Calculated properties

crystal  symmetry  functional  result
SiO2  P2/c  r²SCAN  hole effective mass along the c axis 4.9 mₑ; m_h* (∥ b) 15 mₑ; effective mass of holes normal to the (100) plane 28 mₑ
NiFeCr4S8  F-43m, No. 216  r²SCAN  reflectivity for light of wavelength 450 nm 31 %; reflectivity for light of wavelength 550 nm 30 %; reflectivity for light of wavelength 633 nm 34 %; reflectivity for light of wavelength 650 nm 34 %
Cr2MnNi9  P4/mmm, No. 123  r²SCAN  CIE L* 84; a* -5; b* value 1; C* value in CIELAB color space 5
Zn3PCl3  Pm, No. 6  r2SCAN+rVV10  cell volume per atom 23.5 Å3/atom
La6SeBr8  R-3, No. 148  r2SCAN+rVV10  electric field gradient V_zz at La -5.02 ×10²¹ V/m²; asymmetry parameter of the electric field gradient at La 0.20; absolute value of the nuclear quadrupole coupling constant of lanthanum 25.0 MHz; position of the highest-frequency peak in the lanthanum NQR spectrum 5.34 MHz; electric field gradient V_zz at Se 1.27 ×10²¹ V/m²; asymmetry parameter of the electric field gradient at Se 0.00
In2Mo3O12  Pbcn, No. 60  r²SCAN  5s-projected electron count per In site in the occupied bands 0.5; mean energy of the filled indium 5s states measured from the valence band edge -5.26 eV; 5p-projected electron count per In site in the occupied bands 0.6; mean energy of the filled indium 5p states measured from the valence band edge -3.52 eV; 4d-projected electron count per Mo site in the occupied bands 3.4; mean energy of the filled molybdenum 4d states measured from the valence band edge -3.33 eV
Cs2MnP2O7  Pnma, No. 62  r2SCAN+U shifted to the HSE06 gap  lowest photon energy with direct absorption coefficient α_dir ≥ 1 μm⁻¹ 6.13 eV; calculated energy difference ΔE (absorption onset minus band gap) 1.11 eV; lowest photon energy with direct absorption coefficient α_dir ≥ 10 μm⁻¹ 7.64 eV; direct-transition absorption coefficient α(589 nm) 0.00 per μm; photovoltaic efficiency limit of a 0.5 μm film from direct optical transitions 0.0 %
La3NBr6  Pbca, No. 61  r2SCAN+rVV10  formation energy from the elements -2.27 eV/atom
ScRhPtGa  I-4m2, No. 119  r²SCAN  real dielectric function ε_1(633 nm) 4.5; ε_2 at 633 nm 19
Y4Bi2AsS  P2/m  r2SCAN+rVV10  real dielectric function ε_1(633 nm) 7.6; ε_2 at 633 nm 8.4
IrZn15  P-6m2, No. 187  r²SCAN  real dielectric function ε_1(633 nm) -7.9; ε_2 at 633 nm 31
HfRuZn11  C2/m, No. 12  r²SCAN  reflectivity for light of wavelength 450 nm 54 %; reflectivity for light of wavelength 550 nm 55 %; reflectivity for light of wavelength 633 nm 58 %; reflectivity for light of wavelength 650 nm 58 %
Na3Cr2VO6  C2/m, No. 12  r2SCAN+U  volume magnetization μ_0M 0.38 T
Cs3Cm(PO4)2  P-3m1, No. 164  r²SCAN  electric field gradient V_zz at P -1.97 ×10²¹ V/m²; asymmetry parameter of the electric field gradient at P 0.00
CsKZnCl4  P21/m, No. 11  r2SCAN+rVV10 shifted to the HSE06 gap  index of refraction at 589 nm approximately perpendicular to the bc-plane 1.67; refractive index along the b axis at 589 nm 1.67; refractive index at 589 nm at 6° to the c axis 1.68
PbHg2CdF8  I-4m2, No. 119  r²SCAN  effective mass of conduction electrons within the a–b plane 1.8 mₑ; effective electron mass in the c direction 1.9 mₑ
NdMoO4Cl  Pbam, No. 55  r²SCAN  mean Bader charge on neodymium atoms 2.31 e; mean Bader charge on molybdenum atoms 2.76 e; mean Bader charge on oxygen atoms -1.08 e; mean Bader charge on chlorine atoms -0.75 e
Sm2UN4  Pbam, No. 55  r²SCAN  CBM effective mass 2.70 mₑ
C10H18Cl4CuN4  P-1, No. 2  r2SCAN+rVV10 shifted to the HSE06 gap  refractive index n (λ → ∞) 1.68; ion-clamped dielectric constant 2.82; n(589 nm) 1.72; long-wavelength refractive-index anisotropy 0.113; birefringence (λ = 589 nm) 0.128; lowest photon energy with direct absorption coefficient α_dir ≥ 1 μm⁻¹ 2.72 eV
MgIrIn  P42/mmc  r²SCAN  5d-projected electron count per Ir site in the occupied bands 8.4; E_F-referenced center of mass of the occupied Ir 5d partial DOS -2.54 eV; 5s-projected electron count per In site in the occupied bands 1.4; E_F-referenced center of mass of the occupied In 5s partial DOS -6.09 eV; 5p-projected electron count per In site in the occupied bands 2.4; E_F-referenced center of mass of the occupied In 5p partial DOS -3.13 eV
C10H12AgAsF6N4  C2/c, No. 15  r2SCAN+rVV10  2p-projected electron count per F site in the occupied bands 5.4; mean energy of the filled fluorine 2p states measured from the valence band edge -5.43 eV
NiPd6Zn2  P42/mnm, No. 136  r²SCAN  mean Bader charge on nickel atoms 0.35 e; mean Bader charge on palladium atoms -0.24 e; mean Bader charge on zinc atoms 0.54 e
Sr2AgUS5  Cmc21, No. 36  r2SCAN+rVV10 shifted to the HSE06 gap  refractive index n along [100] at λ = 589 nm 2.84; refractive index along the b axis at 589 nm 3.02; c-axis refractive index at 589 nm 2.62
LaGaOS2  Pca21, No. 29  r²SCAN  ⟨V_Bader⟩(La) 19.8 Å^3; ⟨V_Bader⟩(Ga) 12.2 Å^3; ⟨V_Bader⟩(O) 13.2 Å^3; ⟨V_Bader⟩(S) 27.9 Å^3